compound	system	theory	remark	result
Cl-terminated Ge(110)	reaction Si2H6(g) + Cl* → SiH3* + SiH3Cl(g) (exchange with a surface group; the two bonds swap partners) at a surface Ge atom, lateral cell area of 1.36 nm²	HSE06-D3(BJ)//r²SCAN+rVV10	not checked against measurements; includes the strain of a crowded layer	energy of adsorption before reaction, with negative values for bound states -0.29 eV; reaction energy after desorption of the gaseous product, relative to the separated reactants -0.80 eV
α-cristobalite SiO2(101) at a hydroxyl coverage of 4.9 nm⁻² (one OH per silanol Si)	reaction O-AlMe(OiPr)* + NH3 → O-AlMe(NH2)* + iPrOH (co-reactant's ligand exchange; following O-H* + AlMe2(OiPr) → O-AlMe(OiPr)* + CH4; the grafted Al is bonded to one O and one OH of the surface), lateral cell size 1.63 nm²	RPBE//r²SCAN+rVV10	not checked against measurements; includes a rearrangement of the surface	energy change on reactant adsorption (adsorbed minus separated) -0.63 eV